r2SCAN+SOC predicts that Ca2Pd6Sb3 (P31m) has an average DOS within approximately ±0.4 eV of the Fermi level of 0.352 states/eV per atom. r2SCAN gives platinum gold telluride (Pt₂AuTe₃) (P3̄m1, no. 164) an average DOS within approximately ±0.4 eV of the Fermi level of 0.367 states/eV per atom. PBEsol gives W substituting for Ta in hexagonal Ta₂N (P3̄1m, no. 162) (1 out of 18) an average DOS within approximately ±0.4 eV of the Fermi level of 0.405 states/eV per atom. mTASK gives a neutral Ta interstitial in TaNb2MoS8 (Cm) (24-atom cell) (remark: doubtful: the cells may differ in a second way, such as a distortion that only some of them made, so their differences needn't come from the stated change) an average DOS within approximately ±0.4 eV of the Fermi level of 0.356 states/eV per atom. PBEsol predicts that a neutral Ga-on-Ca antisite defect (next to 12 Ag and 4 Ca) in Ca-Ag-Ga compound Ca₃Ag₈Ga (Cm, no. 8) (36 atoms/cell) has an average DOS within approximately ±0.4 eV of the Fermi level of 0.412 states/eV per atom. mBEEF predicts that In substituting for Ag in Mg-La-Ag compound MgLaAg₂ (P6₃/mmc, no. 194) (1 out of 16) has an average DOS within approximately ±0.4 eV of the Fermi level of 0.677 states/eV per atom. r2SCAN+rVV10 gives S substituting for Se (next to 1 Mo and 2 Ti) in TiMo3Se3Te5 (P1) (1 in 6) an average DOS within approximately ±0.4 eV of the Fermi level of 0.425 states/eV per atom. LDA predicts that a neutral Zn-on-Mo antisite defect in Mo-Pd-Zn compound MoPd₆Zn (P4/mmm, no. 123) (32 atoms/cell) has an average DOS within approximately ±0.4 eV of the Fermi level of 0.712 states/eV per atom. HISS gives the Ta-Ni-Zn compound TaNi₆Zn (P6̄m2, no. 187) an average DOS within approximately ±0.4 eV of the Fermi level of 0.289 states/eV per atom. r2SCAN gives I substituting for Se in niobium manganese selenide (Nb₃MnSe₆) (P6₃22, no. 182) (1 out of 24) an average DOS within approximately ±0.4 eV of the Fermi level of 0.336 states/eV per atom, a spin polarization around the Fermi energy of 37.49 %, a cell spin magnetic moment of 18.06 μB and a highest spin moment of any atom of 4.345 μB. LDA predicts that a neutral O interstitial defect in ruthenium iodide (RuI₃) (P6₃/mcm, no. 193) (24 atoms/cell) (remark: doubtful: the cells may differ in a second way, such as a distortion that only some of them made, so their differences needn't come from the stated change) has an average DOS within approximately ±0.4 eV of the Fermi level of 0.712 states/eV per atom. PBEsol gives a neutral Sc-on-S antisite defect in scandium zirconium sulfide (ScZrS) (P4/nmm, no. 129) (24 atoms/cell) an average DOS within approximately ±0.4 eV of the Fermi level of 0.836 states/eV per atom. rMS-RPBEl gives Si substituting for Sb in rhodium zinc antimonide (RhZnSb) (F4̄3m, no. 216) (1 out of 8) an average DOS within approximately ±0.4 eV of the Fermi level of 0.527 states/eV per atom. r2SCAN predicts that LaLuRh5B4 (Fmm2) has an average DOS within approximately ±0.4 eV of the Fermi level of 0.310 states/eV per atom and an energy relative to the composition-weighted average of La₂Rh₅B₄ and Lu₂Rh₅B₄ in their Fmmm forms of 17.74 meV per atom. HSEsol predicts that B substituting for C (site 2 of 3) in titanium vanadium aluminum carbide (Ti₃VAl₂C₂) (P3̄m1, no. 164) (doped with 25% boron) has an average DOS within approximately ±0.4 eV of the Fermi level of 0.302 states/eV per atom. r2SCAN+rVV10 predicts that a neutral Ni monovacancy (next to 1 Pt and 7 Si) in platinum nickel silicide (PtNi₃Si₅) (P3m1, no. 156) (36 atoms/cell) has an average DOS within approximately ±0.4 eV of the Fermi level of 0.291 states/eV per atom. r2SCAN predicts that Pt substituting for Ti in titanium sulfide (TiS) (P6₃/mmc, no. 194) (1 out of 18) has an average DOS within approximately ±0.4 eV of the Fermi level of 0.658 states/eV per atom. LDA predicts that P substituting for Se (3-fold site) in Sb₃Se₄ (R3̄m, no. 166) (1 out of 16) has an average DOS within approximately ±0.4 eV of the Fermi level of 0.354 states/eV per atom. TM gives Zn substituting for Ga in Ba4SrGaAl5 (P-6m2) (1 in 4) an average DOS within approximately ±0.4 eV of the Fermi level of 0.670 states/eV per atom. r2SCAN gives a neutral Rh monovacancy in Ti-Rh-Pd compound Ti₄RhPd (P4/mmm, no. 123) (54 atoms/cell) an average DOS within approximately ±0.4 eV of the Fermi level of 0.684 states/eV per atom. HSE06 gives a neutral Zn interstitial in Zr4ZnO2 (P21/m) (28-atom cell) an average DOS within approximately ±0.4 eV of the Fermi level of 0.388 states/eV per atom. WC predicts that the Au-Sn compound Au₅Sn (C2/m, no. 12) has an average DOS within approximately ±0.4 eV of the Fermi level of 0.297 states/eV per atom. PBEsol gives Sc₈CN₃S₃ (R3̄m, no. 166) an average DOS within approximately ±0.4 eV of the Fermi level of 0.365 states/eV per atom. HISS predicts that the Zr-Ir-Zn compound ZrIr₂Zn (Fm3̄m, no. 225) has an average DOS within approximately ±0.4 eV of the Fermi level of 0.072 states/eV per atom. r2SCAN-L gives Si substituting for Cr (14-fold site) in Cr (Pm-3n) (1 in 32) an average DOS within approximately ±0.4 eV of the Fermi level of 0.835 states/eV per atom. HSE06 predicts that Cu substituting for Ni (4-fold site) in Ca-La-Ni-Ga compound CaLa₂Ni₄Ga₂ (C2/m, no. 12) (1 out of 12) has an average DOS within approximately ±0.4 eV of the Fermi level of 0.460 states/eV per atom. LAK predicts that LaYCu4Si4 (Cmmm) has an average DOS within approximately ±0.4 eV of the Fermi level of 0.234 states/eV per atom. HSE12s gives a neutral Ta monovacancy (site 5 of 7) in Ta-Mo compound Ta₁₃Mo₃ (Amm2, no. 38) (32 atoms/cell) an average DOS within approximately ±0.4 eV of the Fermi level of 0.927 states/eV per atom. r2SCAN predicts that Sb substituting for Si in titanium tantalum silicide (TiTa₂Si₂) (P4/mbm, no. 127) (1 out of 12) has an average DOS within approximately ±0.4 eV of the Fermi level of 0.403 states/eV per atom. HSE12s predicts that Ag substituting for Cd in SnCd₂SiAs₄ (I4̄2m, no. 121) (1 out of 8) has an average DOS within approximately ±0.4 eV of the Fermi level of 0.163 states/eV per atom. rVV10 gives a neutral Ti vacancy (site 1 of 2) in HfTi4Te10 (P-3m1) (45-atom cell) an average DOS within approximately ±0.4 eV of the Fermi level of 0.584 states/eV per atom. LDA predicts that Pb substituting for Si (site 5 of 6) in Si₃GeSn₂ (P3m1, no. 156) (1 out of 18) has an average DOS within approximately ±0.4 eV of the Fermi level of 0.192 states/eV per atom.